Computed values

Compound, Symmetry, System, Functional, Net magnetic moment [μB per atom]
Cr2GaN, R3m, "(11-20) surface, 8.5 Å thick layer", HSEsol, 1.21